crystal  symmetry  functional  result  experimental value
CaHgO2  No. 166  GGA-PBE  crystal density 6.32 g/cm3; atomisation energy per atom 3.85 eV atom⁻¹  -
MgNiP  Pnma  r2SCAN meta-GGA  crystal density 4.70 g/cm3; atomisation energy per atom 3.90 eV atom⁻¹; Fermi-level density of states 0.42 per eV per atom  -
VOCl  No. 59  GGA-PBE  crystal density 3.02 g/cm3; E_compound − E_competing phases 29 meV atom⁻¹; atomisation energy per atom 5.12 eV atom⁻¹; Fermi-level density of states 0.81 per eV per atom  density = 3.45 g/cm³ (X-ray density)
Bi2O2(TeO3)  No. 36  r2SCAN+D3  crystal density 8.16 g/cm3; E_compound − E_competing phases 45 meV atom⁻¹  Bi2O2(TeO3) (smirnite, Aem2): density = 7.78 g/cm³ (specific gravity)